DFT results

Calculations on Si substituting for Co at the coincidence interface of B20 CoSi(001) with Ta-terminated WC-type TaN(0001) (substituting on the most open Co site, one antisite atom per 1.54 nm², matched at 8:21 surface cells, rotated by 0°, TaN strained by -0.5% and -1.5%) with DFT (r2SCAN) (remark: not checked against measurements; an idealized interface, with no sites tried inside the TaN; the host has moments that may be an artifact; the interface was relaxed in a higher electronic state) yield a solute segregation energy, referenced to a substitutional site in bulk CoSi (negative values favour segregation) of -1.45 eV. Calculations on a substitutional Mo impurity at the Ga site in cubic gallium phosphide (defect density 1e20 cm-3, +1 charge state, 2 unpaired spins, electron-phonon scattering not included) with r2SCAN + T-matrix and Boltzmann transport (remark: this method missed its lab check on dopants that give free carriers; the defect's scattering is probably a little low; leaves out scattering by the defect's spin or reorientation) yield a κL (300 K, boundary MFP 20 nm) of 6.83 W/(m K), a κL (300 K, boundary MFP 100 nm) of 16.4 W/(m K) and a κL (300 K, boundary MFP 1000 nm) of 37.6 W/(m K).